r2SCAN+rVV10 predicts that the reaction O-Cu(hfac)* + HCOOH → O-Cu(O2CH)* + Hhfac (co-reactant's ligand exchange; following O-H* + Cu(hfac)2 → O-Cu(hfac)* + Hhfac; the grafted Cu is bonded to one O of the surface) on α-cristobalite SiO2(101) with 4.9 single silanols per nm² (1.63 nm² cell) has a zero-point vibrational energy (ZPVE) correction to the adsorption energy of the reactant before it reacts of 0.01 eV and a ZPE correction to the reaction energy, separated reactants → separated products of 0.00 eV.

r2SCAN+rVV10 gives the reaction O-H* + InMe2(dmp) → O-InMe(dmp)* + CH4 (first ligand exchange; dmp = 3-dimethylaminopropyl) on hydroxylated α-Al2O3(0001), with 15.3 bridging OH per nm² (1.37 nm² cell) (remark: a bond of the adsorbed molecule has already changed) a ΔZPE of adsorption prior to reaction of 0.03 eV.